Calculated properties

zinc-blende GaAs (F-43m), interstitial Ta, charge +2, spin 3/2, about Td symmetry, nucleus: Ga with 4 As at 2.44 to 2.47 Å, 6.22 Å from the atom with the most spin, mean of 12 alike by PBEsol on HSE06 geometries (remark: the isotropic part lacks core polarization) => Fermi contact term for ⁶⁹Ga 4.12 MHz, b(⁶⁹Ga) (axial hf term, A∥ = a + 2b) 0.17 MHz
bixbyite diindium trioxide, Zn_In-Sn_In complex, charge +1, spin 1/2, on the In site with 6 O at a mean 2.19 Å and the In site with 6 O at a mean 2.19 Å, about C1 symmetry, nucleus: In with 6 O at 2.12 to 2.29 Å, 4.79 Å from the atom with the most spin by r2SCAN on HSE06 geometries (remark: a lower, rearranged state exists) => NQCC of ¹¹⁵In -104 MHz, atomic spin population (Voronoi partitioning) 0.000 electrons